Relaxed structures from a DFT study of Ti substituting for Al at the Σ9 (221)[1-10] symmetric tilt grain boundary in CsCl-type RuAl

They can include metastable forms and reference structures, such as a clean host or a free molecule. Learned potentials proposed many of the starting structures, and made any amorphous part.

A slab (Al71Ru72Ti, net moment 8.3 μB), relaxed in r2SCAN with the first 21 atoms held:
144
Lattice="6.328 6.328 0 -6.328 6.328 0 0 0 36.23" pbc="T T F"
Al -2.109 6.254 15.664
Al 2.109 6.254 15.664
Al 0 12.582 15.664
Ru -4.219 7.867 16.067
Ru 0 7.867 16.067
Ru 4.219 7.867 16.067
Ru -2.109 4.2 17.331
Ru 2.109 4.2 17.331
Al -4.219 5.71 17.33
Al 0 5.71 17.33
Al 4.219 5.71 17.33
Ru 0 10.528 17.331
Al 0 2.807 17.37
Al -2.109 9.135 17.37
Al 2.109 9.135 17.37
Ru -4.219 7.859 18.601
Ru 0 7.859 18.601
Ru 4.219 7.859 18.601
Al -2.109 6.256 18.995
Al 2.109 6.256 18.995
Al 0 12.584 18.995
Ru -4.22 4.966 6.488
Ru -0.001 4.967 6.488
Ru 4.218 4.966 6.488
Al -0.001 0.103 6.807
Al -2.111 6.43 6.807
Al 2.109 6.43 6.807
Ru -4.22 7.699 7.257
Ru -0.001 7.698 7.257
Ru 4.218 7.698 7.257
Al -0.001 2.72 7.772
Al -2.11 9.048 7.772
Al 2.108 9.048 7.772
Ru -2.111 4.198 8.023
Ru 2.108 4.198 8.023
Ru -0.002 10.526 8.023
Al -4.219 5.65 8.837
Al -0.001 5.65 8.837
Al 4.218 5.65 8.837
Ru -0.001 0.684 9.278
Ru -2.11 7.011 9.278
Ru 2.109 7.011 9.278
Al -2.11 2.109 9.738
Al 2.109 2.109 9.738
Al -0.001 8.437 9.738
Ru -0.001 3.494 10.2
Ru -2.11 9.822 10.2
Ru 2.109 9.822 10.2
Al -2.11 4.874 10.669
Al 2.109 4.874 10.669
Al 0 11.202 10.669
Ru -4.218 6.319 11.228
Ru 0 6.319 11.228
Ru 4.219 6.319 11.228
Al 0 1.436 11.774
Al -2.11 7.764 11.774
Al 2.109 7.763 11.774
Ru -2.11 2.812 12.231
Ru 2.109 2.812 12.231
Ru 0 9.14 12.231
Al -0.001 4.181 12.684
Al -2.11 10.508 12.684
Al 2.109 10.508 12.684
Ru -2.11 5.631 13.167
Ru 2.108 5.631 13.167
Ru -0.001 11.959 13.167
Al -4.219 7.01 13.649
Al 0 7.009 13.649
Al 4.218 7.009 13.649
Ru 0.001 2.11 14.4
Ru -2.109 8.438 14.4
Ru 2.11 8.438 14.4
Al -2.109 3.613 14.673
Al 2.11 3.612 14.673
Al 0.001 9.941 14.673
Ru -4.218 4.897 15.14
Ru 0 4.896 15.14
Ru 4.219 4.896 15.14
Ru -4.219 4.89 19.518
Ru 0 4.89 19.518
Ru 4.218 4.89 19.518
Al -2.109 3.608 19.983
Al 2.109 3.608 19.981
Al 0 9.935 19.983
Ru -0.001 2.097 20.278
Ru -2.109 8.425 20.278
Ru 2.109 8.425 20.277
Al -4.219 6.99 21.028
Al -0.001 6.988 21.031
Al 4.218 6.989 21.031
Ru -2.11 5.625 21.488
Ru 2.109 5.624 21.488
Ru -0.001 11.953 21.488
Al -0.001 4.188 21.976
Al -2.11 10.516 21.976
Al 2.109 10.514 21.977
Ru -2.109 2.797 22.421
Ru 2.109 2.799 22.417
Ru -0.001 9.125 22.421
Al -0.001 1.426 22.903
Al -2.11 7.754 22.903
Al 2.109 7.757 22.892
Ru -4.219 6.319 23.471
Ru 0.001 6.321 23.481
Ru 4.216 6.321 23.481
Al 2.108 4.882 23.949
Al -2.111 4.883 23.952
Al 0.001 11.211 23.951
Ru 0.001 3.51 24.445
Ru -2.111 9.838 24.445
Ru 2.109 9.83 24.45
Al -2.109 2.123 24.917
Al 2.109 2.109 24.903
Al -0.001 8.451 24.916
Ru -0.004 0.681 25.418
Ru -2.106 7.009 25.419
Ru 2.109 7.006 25.422
Al -4.219 5.598 25.967
Al -0.001 5.588 25.975
Al 4.219 5.587 25.976
Ru -2.112 4.217 26.447
Ru 2.109 4.204 26.438
Ru 0.002 10.545 26.447
Al 0.002 2.793 26.895
Al -2.112 9.122 26.895
Al 2.109 9.118 26.918
Ru -4.219 7.735 27.362
Ru -0.017 7.714 27.372
Ru 4.234 7.714 27.373
Al -6.317 6.335 27.907
Al -2.121 6.335 27.907
Ti 2.108 6.323 27.939
Ru -4.219 4.918 28.481
Ru -0.033 4.874 28.497
Ru 4.25 4.874 28.498
Al -2.136 3.474 28.872
Al 2.108 3.499 28.902
Al 0.026 9.803 28.871
Ru -0.018 2.127 29.367
Ru 2.108 8.45 29.411
Ru -2.092 8.456 29.366
Al -4.22 7.124 29.738
Al 0.003 7.069 29.761
Al 4.213 7.069 29.762

A slab (Al71Ru72Ti, net moment 8.3 μB), relaxed in r2SCAN with the first 21 atoms held:
144
Lattice="6.328 6.328 0 -6.328 6.328 0 0 0 36.23" pbc="T T F"
Al -2.109 6.254 15.664
Al 2.109 6.254 15.664
Al 0 12.582 15.664
Ru -4.219 7.867 16.067
Ru 0 7.867 16.067
Ru 4.219 7.867 16.067
Ru -2.109 4.2 17.331
Ru 2.109 4.2 17.331
Al -4.219 5.71 17.33
Al 0 5.71 17.33
Al 4.219 5.71 17.33
Ru 0 10.528 17.331
Al 0 2.807 17.37
Al -2.109 9.135 17.37
Al 2.109 9.135 17.37
Ru -4.219 7.859 18.601
Ru 0 7.859 18.601
Ru 4.219 7.859 18.601
Al -2.109 6.256 18.995
Al 2.109 6.256 18.995
Al 0 12.584 18.995
Ru -4.221 4.967 6.489
Ru -0.002 4.967 6.487
Ru 4.218 4.967 6.488
Al -0.001 0.103 6.808
Al -2.111 6.43 6.808
Al 2.108 6.429 6.809
Ru -4.22 7.699 7.259
Ru -0.002 7.699 7.258
Ru 4.217 7.699 7.259
Al -0.002 2.722 7.772
Al -2.111 9.049 7.772
Al 2.108 9.048 7.772
Ru -2.112 4.199 8.025
Ru 2.108 4.199 8.025
Ru -0.002 10.527 8.024
Al -0.001 5.649 8.836
Al 4.217 5.65 8.838
Al -4.22 5.65 8.838
Ru -0.001 0.684 9.278
Ru -2.11 7.012 9.279
Ru 2.108 7.012 9.279
Al -2.111 2.11 9.739
Al 2.108 2.11 9.739
Al -0.001 8.438 9.739
Ru -0.001 3.494 10.201
Ru -2.11 9.822 10.201
Ru 2.108 9.822 10.201
Al -2.11 4.874 10.67
Al 2.109 4.874 10.67
Al -0.001 11.202 10.67
Ru -4.219 6.319 11.229
Ru 0 6.319 11.228
Ru 4.219 6.319 11.228
Al 0 1.436 11.774
Al -2.11 7.764 11.774
Al 2.109 7.764 11.774
Ru -2.11 2.812 12.232
Ru 2.109 2.812 12.232
Ru -0.001 9.14 12.232
Al -0.001 4.181 12.684
Al -2.11 10.509 12.684
Al 2.108 10.509 12.684
Ru -2.11 5.631 13.167
Ru 2.108 5.631 13.167
Ru -0.001 11.959 13.167
Al -4.219 7.009 13.649
Al -0.001 7.009 13.649
Al 4.218 7.009 13.649
Ru 0.001 2.11 14.4
Ru -2.109 8.438 14.4
Ru 2.11 8.438 14.4
Al -2.109 3.613 14.674
Al 2.11 3.613 14.674
Al 0.001 9.941 14.674
Ru -4.218 4.896 15.141
Ru 0 4.896 15.14
Ru 4.219 4.896 15.141
Ru -4.218 4.889 19.518
Ru 0 4.891 19.519
Ru 4.218 4.89 19.518
Al -2.109 3.607 19.983
Al 2.109 3.607 19.983
Al 0 9.934 19.983
Ru 0 2.099 20.277
Ru -2.11 8.426 20.278
Ru 2.109 8.426 20.278
Al -4.218 6.99 21.027
Al -0.001 6.991 21.031
Al 4.217 6.99 21.027
Ru -2.109 5.624 21.489
Ru 2.107 5.624 21.489
Ru -0.001 11.953 21.484
Al -0.001 4.188 21.978
Al -2.11 10.517 21.978
Al 2.108 10.517 21.978
Ru -2.111 2.799 22.421
Ru 2.11 2.799 22.421
Ru -0.001 9.127 22.424
Al 0 1.427 22.9
Al -2.109 7.755 22.903
Al 2.108 7.755 22.902
Ru -4.219 6.324 23.471
Ru -0.001 6.321 23.479
Ru 4.217 6.324 23.471
Al -0.001 11.22 23.941
Al -2.111 4.882 23.956
Al 2.11 4.883 23.955
Ru 0 3.503 24.445
Ru -2.104 9.835 24.451
Ru 2.103 9.835 24.451
Al -2.112 2.117 24.916
Al 2.111 2.117 24.915
Al -0.001 8.447 24.919
Ru -0.001 0.679 25.418
Ru -2.101 7.01 25.418
Ru 2.101 7.01 25.417
Al -4.213 5.597 25.954
Al 0 5.584 25.975
Al 4.212 5.597 25.955
Ru -2.11 4.212 26.446
Ru 2.109 4.211 26.445
Ru -0.001 10.547 26.468
Al -0.001 2.788 26.915
Al -2.121 9.113 26.909
Al 2.119 9.113 26.909
Ru -4.217 7.707 27.367
Ru 0 7.741 27.398
Ru 4.217 7.707 27.367
Al -0.001 0.019 27.912
Al -2.096 6.328 27.896
Al 2.095 6.327 27.895
Ru -4.204 4.897 28.479
Ru -0.001 4.905 28.494
Ru 4.202 4.897 28.48
Al -2.095 3.466 28.883
Al 2.093 3.467 28.882
Ti 0.001 9.865 28.866
Ru 0 2.103 29.391
Ru -2.116 8.423 29.383
Ru 2.114 8.42 29.383
Al -4.235 7.064 29.748
Al 4.234 7.065 29.748
Al -0.002 7.074 29.778

A slab (Al71Ru72Ti, net moment 7 μB), relaxed in r2SCAN with the first 21 atoms held:
144
Lattice="6.328 6.328 0 -6.328 6.328 0 0 0 36.23" pbc="T T F"
Al -2.109 6.254 15.664
Al 2.109 6.254 15.664
Al 0 12.582 15.664
Ru -4.219 7.867 16.067
Ru 0 7.867 16.067
Ru 4.219 7.867 16.067
Ru -2.109 4.2 17.331
Ru 2.109 4.2 17.331
Al -4.219 5.71 17.33
Al 0 5.71 17.33
Al 4.219 5.71 17.33
Ru 0 10.528 17.331
Al 0 2.807 17.37
Al -2.109 9.135 17.37
Al 2.109 9.135 17.37
Ru -4.219 7.859 18.601
Ru 0 7.859 18.601
Ru 4.219 7.859 18.601
Al -2.109 6.256 18.995
Al 2.109 6.256 18.995
Al 0 12.584 18.995
Ru -4.218 4.97 6.374
Ru 0.005 4.966 6.472
Ru 4.211 4.968 6.472
Al 2.107 6.436 6.741
Al 0.023 0.054 6.827
Al -2.133 6.382 6.827
Ru -0.011 7.675 7.25
Ru 4.227 7.675 7.249
Ru -4.219 7.7 7.265
Al 0.008 2.71 7.771
Al -2.119 9.039 7.771
Ti 2.108 9.153 7.761
Ru 2.108 4.218 8.021
Ru -2.064 4.193 8.091
Ru -0.047 10.521 8.091
Al -4.219 5.619 8.771
Al 0.001 5.645 8.836
Al 4.216 5.645 8.836
Ru 2.109 7.027 9.238
Ru 0.01 0.677 9.287
Ru -2.12 7.005 9.287
Al -2.1 2.104 9.73
Al 2.109 2.12 9.729
Al -0.01 8.432 9.731
Ru 0.003 3.493 10.205
Ru -2.113 9.821 10.205
Ru 2.109 9.828 10.198
Al -2.1 4.878 10.688
Al 2.109 4.879 10.665
Al -0.01 11.206 10.688
Ru -4.218 6.313 11.202
Ru 0.005 6.325 11.222
Ru 4.214 6.325 11.222
Al 0.001 1.433 11.78
Al -2.111 7.761 11.78
Al 2.109 7.757 11.763
Ru -2.117 2.81 12.226
Ru 2.109 2.812 12.229
Ru 0.007 9.138 12.226
Al -0.004 4.181 12.683
Al -2.107 10.51 12.683
Al 2.109 10.517 12.699
Ru -2.109 5.632 13.171
Ru 2.108 5.629 13.164
Ru -0.001 11.96 13.171
Al -4.219 7.006 13.638
Al 0.001 7.007 13.647
Al 4.217 7.007 13.647
Ru 0.001 2.109 14.402
Ru -2.109 8.437 14.401
Ru 2.11 8.434 14.396
Al -2.109 3.612 14.672
Al 2.11 3.612 14.672
Al 0.001 9.94 14.673
Ru -4.218 4.897 15.143
Ru 0.001 4.896 15.14
Ru 4.218 4.896 15.14
Ru -4.219 4.89 19.518
Ru 0 4.89 19.518
Ru 4.218 4.89 19.518
Al -2.11 3.608 19.982
Al 2.109 3.607 19.982
Al 0 9.936 19.982
Ru -0.001 2.098 20.279
Ru -2.11 8.425 20.279
Ru 2.109 8.425 20.279
Al -4.219 6.988 21.029
Al -0.001 6.988 21.03
Al 4.218 6.988 21.029
Ru -2.11 5.624 21.489
Ru 2.108 5.624 21.489
Ru -0.001 11.952 21.489
Al -0.001 4.188 21.976
Al -2.11 10.516 21.976
Al 2.108 10.516 21.976
Ru -2.11 2.798 22.42
Ru 2.109 2.798 22.42
Ru -0.001 9.126 22.42
Al -0.001 1.427 22.899
Al -2.11 7.755 22.899
Al 2.108 7.755 22.899
Ru -4.22 6.322 23.477
Ru -0.001 6.322 23.477
Ru 4.217 6.322 23.477
Al -2.11 4.882 23.955
Al 2.108 4.882 23.955
Al -0.001 11.21 23.955
Ru -0.001 3.507 24.444
Ru -2.11 9.835 24.444
Ru 2.109 9.835 24.444
Al -2.11 2.123 24.914
Al 2.109 2.123 24.914
Al -0.001 8.451 24.914
Ru 0 0.68 25.411
Ru -2.11 7.008 25.411
Ru 2.109 7.008 25.411
Al -4.219 5.586 25.973
Al -0.001 5.586 25.973
Al 4.218 5.586 25.973
Ru -2.11 4.217 26.448
Ru 2.108 4.217 26.448
Ru -0.001 10.545 26.448
Al -0.001 2.788 26.904
Al -2.11 9.116 26.904
Al 2.108 9.116 26.904
Ru -4.22 7.711 27.359
Ru -0.001 7.711 27.359
Ru 4.218 7.711 27.359
Al -0.001 0.001 27.902
Al -2.111 6.329 27.902
Al 2.108 6.329 27.902
Ru -4.22 4.895 28.494
Ru -0.002 4.895 28.494
Ru 4.217 4.895 28.494
Al -2.11 3.473 28.871
Al 2.108 3.473 28.871
Al -0.001 9.801 28.871
Ru -0.001 2.109 29.372
Ru -2.11 8.437 29.372
Ru 2.108 8.437 29.372
Al -4.22 7.091 29.735
Al -0.001 7.091 29.735
Al 4.217 7.091 29.735

A slab (Al71Ru72Ti, net moment 8.3 μB), relaxed in r2SCAN with the first 21 atoms held:
144
Lattice="6.328 6.328 0 -6.328 6.328 0 0 0 36.23" pbc="T T F"
Al -2.109 6.254 15.664
Al 2.109 6.254 15.664
Al 0 12.582 15.664
Ru -4.219 7.867 16.067
Ru 0 7.867 16.067
Ru 4.219 7.867 16.067
Ru -2.109 4.2 17.331
Ru 2.109 4.2 17.331
Al -4.219 5.71 17.33
Al 0 5.71 17.33
Al 4.219 5.71 17.33
Ru 0 10.528 17.331
Al 0 2.807 17.37
Al -2.109 9.135 17.37
Al 2.109 9.135 17.37
Ru -4.219 7.859 18.601
Ru 0 7.859 18.601
Ru 4.219 7.859 18.601
Al -2.109 6.256 18.995
Al 2.109 6.256 18.995
Al 0 12.584 18.995
Ru -4.22 4.967 6.489
Ru -0.001 4.966 6.489
Ru 4.218 4.967 6.489
Al -0.001 0.104 6.807
Al -2.11 6.431 6.807
Al 2.108 6.431 6.807
Ru -4.22 7.698 7.258
Ru -0.001 7.699 7.258
Ru 4.217 7.699 7.258
Al -0.001 2.72 7.772
Al -2.111 9.048 7.773
Al 2.108 9.048 7.773
Ru -2.111 4.199 8.022
Ru 2.108 4.199 8.023
Ru -0.002 10.527 8.022
Al -4.22 5.65 8.838
Al -0.001 5.65 8.838
Al 4.217 5.65 8.838
Ru -0.001 0.684 9.278
Ru -2.11 7.012 9.279
Ru 2.108 7.012 9.279
Al -2.11 2.11 9.739
Al 2.108 2.11 9.739
Al -0.001 8.438 9.739
Ru -0.001 3.495 10.2
Ru -2.11 9.823 10.201
Ru 2.108 9.822 10.201
Al -2.11 4.874 10.669
Al 2.109 4.874 10.669
Al -0.001 11.201 10.669
Ru -4.219 6.319 11.229
Ru 0 6.319 11.228
Ru 4.219 6.319 11.228
Al 0 1.436 11.774
Al -2.11 7.764 11.774
Al 2.109 7.764 11.774
Ru -2.11 2.813 12.232
Ru 2.109 2.813 12.232
Ru -0.001 9.14 12.232
Al -0.001 4.181 12.684
Al -2.11 10.509 12.684
Al 2.108 10.509 12.684
Ru -2.11 5.631 13.167
Ru 2.108 5.631 13.167
Ru -0.001 11.959 13.167
Al -4.219 7.009 13.649
Al -0.001 7.009 13.649
Al 4.218 7.009 13.649
Ru 0.001 2.11 14.4
Ru -2.109 8.438 14.4
Ru 2.11 8.438 14.4
Al -2.109 3.613 14.674
Al 2.11 3.613 14.674
Al 0 9.941 14.673
Ru -4.218 4.897 15.14
Ru 0 4.896 15.14
Ru 4.219 4.897 15.14
Ru -4.219 4.891 19.518
Ru 0 4.889 19.517
Ru 4.219 4.891 19.518
Al -2.11 3.607 19.983
Al 2.11 3.608 19.982
Al 0 9.936 19.981
Ru 0 2.097 20.276
Ru -2.11 8.426 20.28
Ru 2.11 8.426 20.28
Al -4.219 6.988 21.033
Al -0.001 6.989 21.024
Al 4.218 6.988 21.033
Ru -2.11 5.624 21.488
Ru 2.108 5.624 21.488
Ru -0.001 11.952 21.489
Al -0.001 4.187 21.974
Al -2.11 10.517 21.976
Al 2.109 10.516 21.976
Ru -2.109 2.799 22.421
Ru 2.108 2.799 22.421
Ru 0 9.125 22.418
Al 0 1.427 22.899
Al -2.112 7.754 22.901
Al 2.111 7.754 22.901
Ru -4.221 6.321 23.481
Ru -0.001 6.324 23.468
Ru 4.22 6.321 23.481
Al -2.108 4.885 23.955
Al 2.108 4.885 23.956
Al 0 11.205 23.956
Ru 0 3.506 24.443
Ru -2.11 9.833 24.442
Ru 2.11 9.833 24.442
Al -2.109 2.121 24.917
Al 2.109 2.122 24.917
Al 0 8.451 24.904
Ru 0 0.673 25.404
Ru -2.107 7.009 25.42
Ru 2.107 7.009 25.42
Al 0 5.596 25.938
Al -4.224 5.584 25.976
Al 4.224 5.583 25.977
Ru -2.109 4.218 26.454
Ru 2.108 4.218 26.454
Ru 0 10.533 26.458
Al -0.001 2.758 26.891
Al -2.109 9.124 26.895
Al 2.11 9.125 26.896
Ru -4.209 7.714 27.366
Ru 0 7.697 27.412
Ru 4.209 7.713 27.366
Al 0 0.01 27.898
Al -2.134 6.314 27.908
Al 2.135 6.313 27.91
Ru -0.001 4.895 28.448
Ru -4.231 4.898 28.508
Ru 4.232 4.896 28.507
Al -2.103 3.492 28.885
Al 2.102 3.493 28.886
Al 0.001 9.832 28.914
Ru 0 2.106 29.37
Ru -2.08 8.44 29.358
Ru 2.081 8.44 29.359
Ti 0.002 7.017 29.705
Al -4.182 7.101 29.744
Al 4.181 7.099 29.744
